DFT results

We ran PET-OMAD-S (machine-learned potential) on TaRu2Al5 intermetallic (space group I4/mmm) (at 6 GPa) and found that its Voigt–Reuss–Hill shear modulus is 98.02 GPa, its aggregate Young's modulus Y (VRH) is 247.4 GPa, its elastic stiffness constant C11 is 301.4 GPa, its elastic stiffness constant C12 is 109.4 GPa, its elastic stiffness constant C13 is 118.5 GPa and its elastic stiffness constant C33 is 266.6 GPa.

When InScTl2Se4 (space group P2/m) is calculated with PBEsol, the Voigt–Reuss–Hill shear modulus is 23.07 GPa, the aggregate Young's modulus Y (VRH) is 59.69 GPa, the isotropic Poisson ratio (VRH) is 0.294, the polycrystalline longitudinal sound velocity is 3.332 km/s, the speed of sound (shear waves, polycrystal) is 1.800 km/s and the elastic Debye temperature θ_D is 202.5 K.

We ran PET-MAD-S 1.6 (machine-learned potential) on B2 LaCd and found that its Voigt–Reuss–Hill shear modulus is 10.47 GPa, its aggregate Young's modulus Y (VRH) is 29.27 GPa, its elastic stiffness constant C11 is 51.05 GPa, its elastic stiffness constant C12 is 45.60 GPa, its elastic stiffness constant C44 is 23.43 GPa and its isotropic Poisson ratio (VRH) is 0.397.

When Cd7MnSeTe7 (space group Pmm2) is calculated with SevenNet-0 (machine-learned potential), the Voigt–Reuss–Hill shear modulus is 9.72 GPa, the aggregate Young's modulus Y (VRH) is 26.72 GPa, the isotropic Poisson ratio (VRH) is 0.374, the polycrystalline longitudinal sound velocity is 2.992 km/s, the speed of sound (shear waves, polycrystal) is 1.341 km/s and the elastic Debye temperature θ_D is 137.9 K.

We ran PET-MAD-S 1.6 (machine-learned potential) on yttrium lutetium antimonide (YLuSb) (space group P4/nmm) and found that its Voigt–Reuss–Hill shear modulus is 31.19 GPa, its aggregate Young's modulus Y (VRH) is 79.64 GPa, its elastic stiffness constant C11 is 84.92 GPa, its elastic stiffness constant C12 is 56.44 GPa, its elastic stiffness constant C13 is 28.32 GPa and its elastic stiffness constant C33 is 141.7 GPa.

We ran r2SCAN on SrLi2Cu (space group Cmcm) and found that its Voigt–Reuss–Hill shear modulus is 12.44 GPa, its aggregate Young's modulus Y (VRH) is 31.40 GPa, its isotropic Poisson ratio (VRH) is 0.262, its polycrystalline longitudinal sound velocity is 3.705 km/s, its speed of sound (shear waves, polycrystal) is 2.106 km/s and its elastic Debye temperature θ_D is 240.2 K.

We ran MACE-MPA-0 (machine-learned potential) on titanium iron cobalt germanide (TiFeCoGe) (space group F-43m) (at the lattice parameters of CrFeCoGe) and found that its Voigt–Reuss–Hill shear modulus is 101.5 GPa, its aggregate Young's modulus Y (VRH) is 270.6 GPa, its elastic stiffness constant C11 is 365.9 GPa, its elastic stiffness constant C12 is 223.1 GPa, its elastic stiffness constant C44 is 128.4 GPa and its isotropic Poisson ratio (VRH) is 0.333.

We ran r2SCAN on magnesium manganese silicide (MgMnSi) (space group P4/nmm) (remark: doubtful) and found that its Voigt–Reuss–Hill shear modulus is 57.07 GPa, its aggregate Young's modulus Y (VRH) is 136.8 GPa, its elastic stiffness constant C11 is 141.4 GPa, its elastic stiffness constant C12 is 37.93 GPa, its elastic stiffness constant C13 is 38.93 GPa and its elastic stiffness constant C33 is 169.3 GPa.

We ran r2SCAN+rVV10 on SiSb4Te7 (space group P-3m1) and found that its Voigt–Reuss–Hill shear modulus is 22.23 GPa, its aggregate Young's modulus Y (VRH) is 54.17 GPa, its elastic stiffness constant C11 is 81.68 GPa, its elastic stiffness constant C12 is 18.49 GPa and its elastic stiffness constant C13 is 18.46 GPa.

We ran PBEsol on copper niobium oxide (CuNbO3) (space group C2/m) and found that its Voigt–Reuss–Hill shear modulus is 22.14 GPa, its aggregate Young's modulus Y (VRH) is 57.31 GPa, its isotropic Poisson ratio (VRH) is 0.294 and its polycrystalline longitudinal sound velocity is 3.927 km/s.

We ran MACE-MPA-0 (machine-learned potential) on PtPd2Ge4 (space group R-3m) and found that its Voigt–Reuss–Hill shear modulus is 18.74 GPa, its aggregate Young's modulus Y (VRH) is 52.96 GPa, its elastic stiffness constant C11 is 111.3 GPa, its elastic stiffness constant C12 is 95.63 GPa, its elastic stiffness constant C13 is 80.96 GPa and its elastic stiffness constant C33 is 197.4 GPa.

When indium gallium phosphide (In3GaP4) (space group I-42m) (at the lattice parameters of In3GaAs4) is calculated with r2SCAN, the Voigt–Reuss–Hill shear modulus is 35.72 GPa, the aggregate Young's modulus Y (VRH) is 83.88 GPa, the elastic stiffness constant C11 is 77.78 GPa, the elastic stiffness constant C12 is 25.40 GPa and the elastic stiffness constant C13 is 25.72 GPa.